DFT results

According to ωB97M-V//r2SCAN+rVV10, CF3CH2OH adsorbed on the α-cristobalite SiO2 (101) surface (4.9 single silanols nm⁻²) (molecular adsorbate, areal density 0.61 nm⁻²) (remark: the same calculation in r2SCAN+rVV10 missed its lab check) has an adsorption energy (negative if bound) of -0.69 eV.